Calculated properties

Q: What does r2SCAN give for ScSnGeSbSe5 (space group P3m1)?
A: The effective mass of electrons is 0.61 m₀.